Boltzmann equation in PBEsol predicts that SrPd3O6 (Cmmm) (temperature: 300) (remark: without scattering by electrons) has an average lattice thermal conductivity at 300 K from the Boltzmann transport equation (PBEsol) of 28.52 W/(m·K), a lowest directional κ<sub>L</sub> at 300 K from the PBEsol phonon Boltzmann transport equation of 27.11 W/(m·K) and a κ<sub>L</sub>,max/κ<sub>L</sub>,min at 300 K from the PBEsol phonon BTE of 1.10.
r2SCAN+rVV10 predicts that the Cu<sub>2</sub>LiO<sub>2</sub>(001) surface (Pnma) has a surface formation energy of 0.55 J/m^2.
r2SCAN predicts that GaCo<sub>4</sub>Mn<sub>2</sub>Ge (P4/mmm) has a ρ of 8.85 g/cc, an energy relative to competing phases of -5 meV atom⁻¹, a cohesive energy of 4.25 eV/atom and a DOS(E<sub>F</sub>) of 0.46 per eV per atom.
HSE06 predicts that Ti<sub>2</sub>Si<sub>2</sub>O<sub>7</sub> (C2/m) has a calculated E<sub>g</sub> of 3.19 eV.
HSE06 predicts that Cd<sub>3</sub>SbBr<sub>2</sub>Cl (Pm) has a calculated E<sub>g</sub> of 1.44 eV.
r2SCAN gives AgIrNd<sub>2</sub> (P2<sub>1</sub>/m) (remark: 4f moments left out) a magnetic moment per atom of 0.00 μB per atom.
r2SCAN+rVV10 predicts that the Zn<sub>2</sub>TeS(40-1) surface (Cm) (remark: may be polar) has a surface formation energy of 0.58 J/m^2.
r2SCAN+rVV10 predicts that ScInS3 (R3c) has a ρ of 3.94 g/cc, an energy relative to competing phases of 39 meV atom⁻¹ and a cohesive energy of 4.67 eV/atom.
r2SCAN gives Ga<sub>3</sub>SrGe (I4mm) an atomic volume of 21.5 Å3/atom.
r2SCAN+rVV10 predicts that Nd5AsTe4 (R-3m) (remark: 4f moments left out) has a magnetic moment per atom of 0.00 μB per atom.
r2SCAN+rVV10 gives the SnZnAsP(110) surface (Cc) a surface formation energy of 0.87 J/m^2.
r2SCAN gives Bi2MgTiO6 (R3) a magnetic moment per atom of 0.00 μB per atom.
HSE06 gives Ti<sub>2</sub>NdLiO<sub>6</sub> (Pmc2<sub>1</sub>) (remark: 4f levels left out) a calculated E<sub>g</sub> of 4.72 eV.
r2SCAN+rVV10 predicts that La<sub>3</sub>LiSe<sub>4</sub> (Pm-3m) has a calculated E<sub>g</sub> of 0.00 eV.
r2SCAN gives the (011) surface of Sc3NbP2 (Pmc21) a surface formation energy of 1.45 J/m^2.
r2SCAN predicts that Ag<sub>2</sub>SiP<sub>2</sub> (I-42d) has an electron effective mass in the lightest direction of 0.15 mₑ, a maximum directional electron effective mass of 0.64 mₑ, an interband spacing to the next-higher band at the electron band edge of 1.30 eV, a smallest splitting between the lowest and next conduction bands near the conduction band minimum of 0.90 eV, a splitting between the spin-up and spin-down conduction band minima of 0.00 eV and a smallest principal effective mass of holes of 0.18 mₑ.